Formula  Symmetry  Case  Theory  Result
HfNb3WC5  R3m  (0001) biaxial strain, ε = +0.5%  MACE-MPA-0 (machine-learned potential)  energy relative to the unstrained cell 0.900 meV/atom; mean in-plane stress, positive in tension 2.519 GPa
ordered Na0.6Li0.4F  R-3m  +4.5% uniaxial deformation along [0001]  PET-MAD-S 1.6 (machine-learned potential)  energy relative to the unstrained cell 6.357 meV/atom; uniaxial stress, positive in tension 4.414 GPa